## orthorhombic LiSi₂N₃ (Cmc2₁, orthorhombic)
an independent-particle absorption spectrum (r2SCAN, shifted to G0W0's gap) results
computed height of the onset of absorption above the band gap: 0.44 eV
birefringence at 589 nm: 0.025
refractive index at 589 nm: 1.93